## Ta2O5 (C2/m)
r²SCAN results
energy spacing of the two uppermost valence bands: 0.15 eV

## ZrF$_{4}$ (I4$_{1}$/amd, tetragonal)
r²SCAN results
energy spacing of the two uppermost valence bands: 0.19 eV

## RbSrBiCl$_{6}$ (P$\bar{3}$1c, trigonal)
r²SCAN+rVV10 results
energy spacing of the two uppermost valence bands: 0.00 eV

## C$_{13}$H$_{12}$ClNO$_{2}$ (P$\bar{1}$, triclinic)
r²SCAN+rVV10 results
energy spacing of the two uppermost valence bands: 0.21 eV

## K$_{2}$NaTaTe$_{4}$ (I$\bar{4}$2m, tetragonal)
r²SCAN+rVV10 results
energy spacing of the two uppermost valence bands: 0.00 eV

## FrNaS (P4/nmm, tetragonal)
r²SCAN+rVV10 results
energy spacing of the two uppermost valence bands: 0.00 eV

## Ca$_{6}$ZrSe$_{8}$ (Fm$\bar{3}$m, cubic)
r²SCAN+rVV10 results
energy spacing of the two uppermost valence bands: 0.00 eV

## K$_{2}$Na$_{3}$InCl$_{6}$ (C2/m, monoclinic)
r²SCAN+rVV10 results
energy spacing of the two uppermost valence bands: 1.77 eV

## RbP$_{2}$IO$_{8}$ (C2/m, monoclinic)
r²SCAN results
energy spacing of the two uppermost valence bands: 0.64 eV

## TlAsO$_{3}$ (R$\bar{3}$, rhombohedral)
r²SCAN+rVV10 results
energy spacing of the two uppermost valence bands: 1.83 eV

## LiPmS2 (R-3m)
r²SCAN results
energy spacing of the two uppermost valence bands: 0.16 eV

## Fr2KSbBr6 (Fm-3m)
r²SCAN+rVV10 results
energy spacing of the two uppermost valence bands: 0.85 eV

## CsPb2BiBr8 (P2/m)
r²SCAN+rVV10 results
energy spacing of the two uppermost valence bands: 0.33 eV

## LiAuF$_{5}$ (P$\bar{1}$, triclinic)
r²SCAN results
energy spacing of the two uppermost valence bands: 0.10 eV

## K$_{3}$Tb$_{2}$BiTe$_{6}$ (C2/m, monoclinic)
r²SCAN+rVV10 results
energy spacing of the two uppermost valence bands: 0.00 eV

## C$_{12}$H$_{15}$NO$_{4}$S (P$\bar{1}$, triclinic)
r²SCAN+rVV10 results
energy spacing of the two uppermost valence bands: 0.08 eV

## ordered RbSr$_{0.5}$Ca$_{0.5}$Br$_{3}$ (P2$_{1}$/c, monoclinic)
r²SCAN+rVV10 results
energy spacing of the two uppermost valence bands: 0.00 eV

## Ti$_{3}$Pt$_{4}$Sb$_{4}$ (I$\bar{4}$2m, tetragonal)
r²SCAN results
energy spacing of the two uppermost valence bands: 0.00 eV

## KAgCO$_{3}$ (Ibca, orthorhombic)
r²SCAN results
energy spacing of the two uppermost valence bands: 0.00 eV

## Ca8PtN4 (F-43m)
r²SCAN results
energy spacing of the two uppermost valence bands: 1.10 eV

## Li$_{2}$Pb$_{9}$(P$_{4}$O$_{13}$)$_{2}$(P$_{2}$O$_{7}$)$_{2}$ (P$\bar{1}$, triclinic)
r²SCAN results
energy spacing of the two uppermost valence bands: 0.00 eV

## TlSe-type TlInSe$_{2}$
r²SCAN+rVV10 results
energy spacing of the two uppermost valence bands: 0.93 eV

## Li$_{3}$Ag$_{3}$ZnF$_{8}$ (R$\bar{3}$m, rhombohedral)
r²SCAN results
energy spacing of the two uppermost valence bands: 0.00 eV

## LaAu$_{3}$Sc$_{4}$O$_{12}$ (Im$\bar{3}$, cubic)
r²SCAN results
energy spacing of the two uppermost valence bands: 0.06 eV

## Ba$_{4}$P$_{2}$O (I4/mmm, tetragonal)
r²SCAN+rVV10 results
energy spacing of the two uppermost valence bands: 0.00 eV

## NaCaNbO$_{4}$ (Cmcm, orthorhombic)
r²SCAN results
energy spacing of the two uppermost valence bands: 0.21 eV

## RbTl2Zn2F7 (I4/mmm)
r²SCAN results
energy spacing of the two uppermost valence bands: 0.00 eV

## NaTl$_{3}$Nb$_{4}$O$_{9}$(PO$_{4}$)$_{2}$ (Ama2, orthorhombic)
r²SCAN results
energy spacing of the two uppermost valence bands: 0.00 eV

## CaLuAgS3 (C2/m)
r²SCAN results
energy spacing of the two uppermost valence bands: 0.68 eV

## C10H14Cl2N10O (P2/c)
r²SCAN+rVV10 results
energy spacing of the two uppermost valence bands: 0.00 eV

## CsLuSe$_{2}$ (R$\bar{3}$m, rhombohedral)
r²SCAN+rVV10 results
energy spacing of the two uppermost valence bands: 0.00 eV

## Y$_{2}$Br$_{3}$ (C2/m, monoclinic)
r²SCAN+rVV10 results
energy spacing of the two uppermost valence bands: 0.22 eV